Simulation summary

Formula; Symmetry; Theory; Atomic volume [A^3/atom]
LaPdGa2Si; Imm2; r²SCAN+SOC; 19
TiHfB2; Amm2; DFT (PBEsol); 12
Ga3NP2; Pmm2; MACE-MPA-0 (machine-learned potential); 18
InGaB4N6; Cm; DFT (PBEsol); 10